Formula, Symmetry, System, Method, Remark, Result
Ba3Nb2S7, I4/mmm, "Ta substituting for Nb, 1 in 4", HSE, -, electronic density of states near the Fermi level (within about 0.4 eV) 0.215 states/eV per atom
In3Se2, R-3m, "neutral Ar interstitial, 35-atom simulation cell", r²SCAN, -, displacement d_max of the most displaced host atom 2.750 Å
C5CrTi2V2, R3m, "neutral Ti vacancy (site 2 of 2), 40 atoms per supercell, pure elements as reference", GGA-PBEsol, -, defect formation energy 7.39 eV
nickel carbide (Ni3C), R-3c, "Cl substituting for C, 1/8 substitution", TM, doubtful: it includes the strain energy of another functional's geometry, substitutional energy 2.75 eV
ordered In0.5Al0.5P0.5As0.5, Pmm2, "neutral As on the In site (next to 2 As and 2 P), 32-atom simulation cell", vdW-DF2, -, calculated energy separation between the highest filled and lowest empty states 0.036 eV
AgF4Li3Pb4Te4, I-42m, -, HSE, -, ΔE_mix vs. P4/nmm AgPbTeF and P4/nmm LiPbTeF -3.542 meV per atom
Al3FeMn2, P4/mmm, -, vdW-DF, doubtful: it includes the strain energy of another functional's geometry, formation energy per atom -0.24 eV/atom
Mn3Rh(111) surface, Pm-3m, 4.1-Å-thick slab, PET-OMat-S (machine-learned potential), -, surface energy per unit area 2.21 J m-2